When LuAlO₃ (R3c) is calculated with PBE+D3(BJ) (remark: doubtful), the hole effective mass (harmonic mean over directions) is 1.762 m0.

We ran DFT (PBE) on BaCaZnN2 (Cmcm) and found that its hole effective mass (harmonic mean over directions) is 0.872 m0 and its highest Γ-point phonon frequency of the simulation cell is 659.2 cm^-1.